[r2SCAN+U] BaCr₂P₄O₁₄ (P1̄, triclinic), (0 1 0)-oriented surface, terminated by a half-occupied layer of Ba, with O beneath: E_SS − E_V (filled surface states) = 0.82 eV, energy separation of unfilled surface states below the conduction-band bottom = 1.31 eV, azimuthally averaged tensile surface stress = 0.3 N/m
[r2SCAN+rVV10] Ca₂Sb₂S₅ (P2₁/c, monoclinic), (1 0 1̄)-oriented surface, Sb₂S-terminated, with S beneath: E_SS − E_V (filled surface states) = 0.45 eV, energy separation of unfilled surface states below the conduction-band bottom = 0.53 eV, azimuthally averaged tensile surface stress = 0.5 N/m
[r2SCAN] TaBa₂O₅ (Pnma, orthorhombic), (1 0 0)-oriented surface, BaO₂-terminated, with O, Ta and Ba beneath: E_SS − E_V (filled surface states) = 0.32 eV, azimuthally averaged tensile surface stress = 0.4 N/m
[r2SCAN] BaSiP₂O₈ (C2/m, monoclinic), (0 0 1)-oriented surface, terminated by a half-occupied layer of Ba, with O beneath: E_SS − E_V (filled surface states) = 0.29 eV, azimuthally averaged tensile surface stress = -0.6 N/m